monoclinic silver(II,III) oxide(010) surface (space group P2_1/c), 4.6-Å-thick slab by DFT-r2SCAN → average distance from each atom to its closest neighbor 2.002 Å, film thickness measured between the outermost atomic centers 3.030 Å, shortest interatomic contact 1.991 Å
cubic CoGaGe (space group F-43m) by PET-OMat-S (machine-learned potential) → longitudinal sound speed in the polycrystalline material 4.694 km/s, aggregate shear-wave velocity VS 2.249 km/s, Debye temperature (elastic) 304.7 K